Computed values

| Compound | Space group | System | Method | Remark | Result |
|---|---|---|---|---|---|
| MnB4 | Pnnm | -1.5% uniaxial strain along [001] | MACE-MPA-0 (machine-learned potential) | - | strain energy 1.518 meV atom⁻¹; σ<sub>uniaxial</sub> (tensile > 0) -4.464 GPa |
| triclinic V<sub>2</sub>WSiGe<sub>5</sub> | P1 | ε = -3.6% along [010], all other strain components zero | PET-MAD-S 1.6 (machine-learned potential) | - | strain energy 19.71 meV atom⁻¹; σ<sub>uniaxial</sub> (tensile > 0) -13.17 GPa |
| trigonal W<sub>2</sub>VSe<sub>4</sub>Te<sub>2</sub> | P3m1 | (0001) in-plane biaxial strain of -3%, no out-of-plane cell relaxation | rVV10 | doubtful | strain energy 21.46 meV atom⁻¹ |
| monoclinic ordered Cs<sub>0.5</sub>Rb<sub>0.5</sub>NaCdO<sub>2</sub> | C2 | +1.2% (001) biaxial strain | PET-OMat-S (machine-learned potential) | - | strain energy 1.157 meV atom⁻¹; half-trace of the in-plane stress tensor (compression negative) 0.791 GPa |
| monoclinic ordered In<sub>0.75</sub>Ga<sub>0.25</sub>P<sub>0.75</sub>Sb<sub>0.25</sub> | Cm | under uniaxial strain of -3% in the [010] direction | PBEsol | - | strain energy 6.078 meV atom⁻¹; σ<sub>uniaxial</sub> (tensile > 0) -2.473 GPa |
| tetragonal BaLuCuFeO<sub>5</sub> | P4mm | under uniaxial strain of -0.75% in the [110] direction | MACE-MPA-0 (machine-learned potential) | not the ground state | strain energy 0.614 meV atom⁻¹; σ<sub>uniaxial</sub> (tensile > 0) -1.929 GPa |
| tetragonal BaSr<sub>2</sub>Ti<sub>3</sub>O<sub>9</sub> | P4/mmm | +1% (100) biaxial strain | PBEsol | - | strain energy 2.467 meV atom⁻¹; half-trace of the in-plane stress tensor (compression negative) 3.558 GPa |
| Pb3Si3N8 | P-6 | +1.6% biaxial strain in the (0001) plane | PET-MAD-S 1.6 (machine-learned potential) | - | strain energy 4.490 meV atom⁻¹; half-trace of the in-plane stress tensor (compression negative) 3.213 GPa |
| tetragonal YGe<sub>2</sub>TaO<sub>8</sub> | I-4m2 | under uniaxial strain of +3% in the [001] direction | CHGNet 0.3.0 (machine-learned potential) | - | strain energy 9.420 meV atom⁻¹; σ<sub>uniaxial</sub> (tensile > 0) 8.246 GPa |
| orthorhombic Cr<sub>3</sub>Fe<sub>5</sub> | Cmmm | -2% (001) biaxial strain | MEAM (force field) | - | strain energy 4.275 meV atom⁻¹; half-trace of the in-plane stress tensor (compression negative) -3.054 GPa |
| sigma-Ta<sub>2</sub>Al | - | ε = +1% along [100], all other strain components zero | EAM (force field) | - | strain energy 1.261 meV atom⁻¹; σ<sub>uniaxial</sub> (tensile > 0) 2.207 GPa |
| tetragonal Cd<sub>2</sub>InVAs<sub>4</sub> | I-4 | (001) in-plane biaxial strain of +1.5%, no out-of-plane cell relaxation | HSE03 | - | strain energy 4.663 meV atom⁻¹; half-trace of the in-plane stress tensor (compression negative) 1.821 GPa |
| monoclinic Rh<sub>2</sub>Pt<sub>4</sub>In<sub>7</sub>Sn | Pm | under uniaxial strain of -0.8% in the [100] direction | PET-MAD-S 1.6 (machine-learned potential) | - | strain energy 0.248 meV atom⁻¹; σ<sub>uniaxial</sub> (tensile > 0) -0.504 GPa |
| InSnO3 | P-31m | -2.4% biaxial strain in the (0001) plane, other dimensions held | r2SCAN+rVV10 | - | strain energy 16.84 meV atom⁻¹; half-trace of the in-plane stress tensor (compression negative) -6.517 GPa |
| cubic K<sub>3</sub>SbO<sub>4</sub> | P-43n | -4.5% (001) biaxial strain | PBEsol | - | strain energy 22.29 meV atom⁻¹; half-trace of the in-plane stress tensor (compression negative) -4.018 GPa |
| Zn2GeO4 | R-3 | -3% uniaxial strain along [0001] | r2SCAN | - | strain energy 6.437 meV atom⁻¹; σ<sub>uniaxial</sub> (tensile > 0) -5.145 GPa |
| kesterite-type Cu<sub>2</sub>ZnSnS<sub>4</sub> | - | +2.4% (110) biaxial strain | PBEsol | - | strain energy 9.132 meV atom⁻¹; half-trace of the in-plane stress tensor (compression negative) 3.179 GPa |
| rhombohedral Si<sub>7</sub>Ge<sub>2</sub>Sn<sub>5</sub> | R3m | -2.4% (10-10) biaxial strain | PET-OMat-S (machine-learned potential) | - | strain energy 12.13 meV atom⁻¹; half-trace of the in-plane stress tensor (compression negative) -3.145 GPa |
| orthorhombic SnCd<sub>3</sub>SeTe<sub>3</sub> | Amm2 | sheared by +4.5% between the [100] and [010] axes | r2SCAN-L | - | strain energy 2.117 meV atom⁻¹; τ 0.411 GPa |
| orthorhombic SnTe | Pnma | under uniaxial strain of +0.5% in the [010] direction | r2SCAN+rVV10 | - | strain energy 0.092 meV atom⁻¹; σ<sub>uniaxial</sub> (tensile > 0) 0.176 GPa |
| rhombohedral NbSnPtTe<sub>6</sub> | R3 | +1% (0001) biaxial strain | rVV10 | - | strain energy 1.334 meV atom⁻¹; half-trace of the in-plane stress tensor (compression negative) 0.707 GPa |
| triclinic V<sub>8</sub>O<sub>15</sub> | P-1 | ε = +2.25% along [010], all other strain components zero | SevenNet-l3i5 (machine-learned potential) | - | strain energy 5.518 meV atom⁻¹; σ<sub>uniaxial</sub> (tensile > 0) 4.758 GPa |
| half-Heusler YNiSb | - | -1.6% (001) biaxial strain | PBEsol | - | strain energy 8.690 meV atom⁻¹ |
| hexagonal Y<sub>3</sub>IrAl<sub>3</sub>SnGe | P-6 | ε = +1.5% along [11-20], all other strain components zero | MACE-MPA-0 (machine-learned potential) | - | strain energy 1.649 meV atom⁻¹; σ<sub>uniaxial</sub> (tensile > 0) 1.652 GPa |
| tetragonal CrCu<sub>2</sub>ZnN | P4/mmm | -1.5% (001) biaxial strain | MACE-MPA-0 (machine-learned potential) | - | strain energy 3.250 meV atom⁻¹; half-trace of the in-plane stress tensor (compression negative) -3.070 GPa |
| trigonal Hg<sub>5</sub>ZnSe<sub>5</sub>Te | P3 | (0001) in-plane biaxial strain of +3%, no out-of-plane cell relaxation | r2SCAN | - | strain energy 16.83 meV atom⁻¹; half-trace of the in-plane stress tensor (compression negative) 2.919 GPa |
| double perovskite Ca<sub>3</sub>WO<sub>6</sub> | - | +1% (100) biaxial strain | r2SCAN | - | strain energy 1.760 meV atom⁻¹; half-trace of the in-plane stress tensor (compression negative) 2.407 GPa |
| orthorhombic FeNi<sub>5</sub> | Pmmm | sheared by +3.38% between the [001] and [010] axes | MACE-MPA-0 (machine-learned potential) | - | strain energy 5.297 meV atom⁻¹; τ 4.529 GPa |
| As<sub>5</sub>P | - | two-dimensional (2D) nanosheet, biaxially strained in plane by +3% | r2SCAN | doubtful: it relaxed to a cell whose proportions differ from the given one's by over 8% | strain energy 15.18 meV atom⁻¹; average in-plane stress (tensile positive) 1.778 N/m |
| HfZrSn2S8 | P2/m | +4.5% shear strain between [100] and [010] | PET-OMat-S+D3(BJ) (machine-learned potential) | - | strain energy 5.462 meV atom⁻¹; τ 1.761 GPa |
| rhombohedral In<sub>5</sub>N<sub>2</sub>As<sub>2</sub>Sb | R3m | ε = +2% along [0001], all other strain components zero | PBEsol | - | strain energy 3.552 meV atom⁻¹; σ<sub>uniaxial</sub> (tensile > 0) 2.489 GPa |
| trigonal Hg<sub>3</sub>Zn<sub>3</sub>Se<sub>4</sub>Te<sub>2</sub> | P3m1 | +2% (0001) biaxial strain | SOGGA | - | strain energy 5.661 meV atom⁻¹; half-trace of the in-plane stress tensor (compression negative) 1.719 GPa |